- Mn3Si in I4mm: DFT-r2SCAN formation energy from the elements -0.2 eV per atom [experiment: Mn3Si (Fm-3m): formation enthalpy = -0.295 eV/atom (298 K)]
- trigonal Hf$_2$(CN$_2$)N$_2$ in P$\bar{3}$m1: DFT-r2SCAN formation energy from the elements -1.3 eV per atom
- monoclinic BeGe$_{20}$Si$_{10}$N$_{40}$ in Pm: DFT-r2SCAN formation energy from the elements -0.5 eV per atom
- CaPbS2 in I41/amd: r²SCAN+rVV10 formation energy from the elements -1.6 eV per atom
- monoclinic Ni$_2$SiP in P2$_1$/m: DFT-r2SCAN formation energy from the elements -0.4 eV per atom
- tetragonal Ni$_4$Zn$_3$Si$_2$ in P4/mmm: DFT-r2SCAN formation energy from the elements -0.3 eV per atom
- tetragonal SrMg$_2$Al$_2$N$_4$ in P4/m: DFT-r2SCAN formation energy from the elements -1.3 eV per atom
- alpha-Ti$_2$O$_3$: DFT-PBEsol formation energy from the elements -3.0 eV per atom [experiment: formation enthalpy = -1537 kJ/mol (corundum)]
- perovskite ScRhO$_3$: DFT-r2SCAN formation energy from the elements -2.4 eV per atom
- orthorhombic PdCl$_2$ in Pnnm: DFT-HSE06 formation energy from the elements -0.7 eV per atom [experiment: PdCl2 (phase not stated): formation enthalpy = -172 kJ/mol, or -0.594 eV/atom]
- Mo17TcS36 in Amm2: r²SCAN+rVV10 formation energy from the elements -1.0 eV per atom
- monoclinic GaAsO$_4$ in P2$_1$/c: DFT-r2SCAN formation energy from the elements -1.6 eV per atom [experiment: GaAsO4 (P3121): formation enthalpy = -240.6 kcal/mol (298 K)]
- triclinic Nd$_8$BiO$_4$(AsO$_4$)$_7$ in P1: DFT-HSE06 formation energy from the elements -2.3 eV per atom
- orthorhombic Rb$_2$NaInBi$_2$ in Ibam: r²SCAN+rVV10 formation energy from the elements -0.5 eV per atom
- trigonal AgIn$_8$GaAl$_6$O$_{24}$ in P3m1: r²SCANh formation energy from the elements -2.2 eV per atom
- tetragonal Na$_2$Mg$_2$Zr$_4$Ru$_3$ in I4/mmm: DFT-r2SCAN formation energy from the elements -0.3 eV per atom